With SevenNet-0+D3(BJ) (machine-learned potential), we obtain for Ce2HfO6 [P-3m1] (-1% uniaxial strain along [0001]) a strain energy of 0.666 meV/atom and a uniaxial stress (+ tensile, − compressive) of -1.722 GPa. Calculations on Ge6Se5Te [C2/m] (+1.5% uniaxial strain along [100]) with PBEsol yield a strain energy of 1.158 meV/atom and a uniaxial stress (+ tensile, − compressive) of 1.136 GPa. Calculations on TlInB₂O₆ [R3̄, #148] (-3% biaxial strain in the (11-20) plane) with PET-OMAD-S (machine-learned potential) yield a strain energy of 13.95 meV/atom and a direction-averaged in-plane stress σip (positive for tension) of -6.994 GPa. Calculations on Ti2Pd3NiGe3 [Amm2] (-1.5% biaxial strain in the (001) plane) with SevenNet-l3i5 (machine-learned potential) yield a strain energy of 4.055 meV/atom and a direction-averaged in-plane stress σip (positive for tension) of -2.745 GPa. With PET-MAD-S 1.6 (machine-learned potential), we obtain for Sr2Pt4AgSb3 [P-4m2] (-1.5% uniaxial strain along [001]) a strain energy of 0.901 meV/atom and a uniaxial stress (+ tensile, − compressive) of -0.782 GPa. With SevenNet-0 (machine-learned potential), we obtain for scheelite-type BaWO₄ [I4₁/a, #88] (-1% biaxial strain in the (100) plane) a strain energy of 0.724 meV/atom and a direction-averaged in-plane stress σip (positive for tension) of -0.644 GPa. With PET-MAD-S 1.6 (machine-learned potential), we obtain for ZrRh₄Ga₃ [R3̄m, #166] (+2% biaxial strain in the (0001) plane) a strain energy of 9.335 meV/atom and a direction-averaged in-plane stress σip (positive for tension) of 5.040 GPa. With SevenNet-0 (machine-learned potential), we obtain for Zr2PdMn3Al2 [P3m1] (+1.6% biaxial strain in the (10-10) plane) a strain energy of 4.261 meV/atom and a direction-averaged in-plane stress σip (positive for tension) of 2.504 GPa. Calculations on CuAu-ordered CuInS₂ (+1% uniaxial strain along [110]) with WC yield a strain energy of 0.225 meV/atom and a uniaxial stress (+ tensile, − compressive) of 0.421 GPa. With MACE-MPA-0 (machine-learned potential), we obtain for La₃Fe₂Ge₄ [C2/m, #12] (+1.2% shear strain between [100] and [010]) a strain energy of 0.459 meV/atom and a stress in shear of 0.558 GPa. With GFN1-xTB (tight binding), we obtain for GaAl5As6 [Pmm2] (+2.4% biaxial strain in the (001) plane, other dimensions held) a strain energy of 10.54 meV/atom and a direction-averaged in-plane stress σip (positive for tension) of 3.015 GPa. With optPBE-vdW, we obtain for NaScS₂ [R3̄m, #166] (+1.5% uniaxial strain along [11-20]) a strain energy of 1.330 meV/atom and a uniaxial stress (+ tensile, − compressive) of 1.517 GPa.